Calculated properties

Compound  Space group  System  Theory  Strain normal to the (10-10) plane [%]
Zr₂Al₄C₅  R-3m  (10-10) in-plane biaxial strain of +0.75%  r2SCAN  -0.381
Ca2AuO2I  R-3m  -0.75% biaxial strain in the (10-10) plane  r2SCAN  0.584
ZnSrO₂  R-3m  (10-10) in-plane biaxial strain of +1%  HSE06  -0.970
Ba3Cr2O8  R-3m  +0.75% biaxial strain in the (10-10) plane  r2SCAN  -0.724
Nb₃TiCN₃  R3m  (10-10) in-plane biaxial strain of -3%  r2SCAN  2.404
Cu6Sn  R-3m  +0.75% biaxial strain in the (10-10) plane  r2SCAN  -0.980
ordered Mg₀.₅Zn₀.₅S₀.₅Se₀.₅  R3m  (10-10) in-plane biaxial strain of +1%  PBEsol  -0.929
Ga7P5Sb2  R3m  +1.5% biaxial strain in the (10-10) plane  PBEsol  -1.013
Cr₂Ti₂HfN₅  R3m  (10-10) in-plane biaxial strain of -3.6%  r2SCAN  2.299
Nb₈TaZr₃  R3m  (10-10) in-plane biaxial strain of +0.5%  r2SCAN  -0.678
Sc₃S₂  R-3m  (10-10) in-plane biaxial strain of -3%  r2SCAN  2.215
GeBi₂Te₄  R-3m  (10-10) in-plane biaxial strain of +2%  r2SCAN+rVV10  -1.072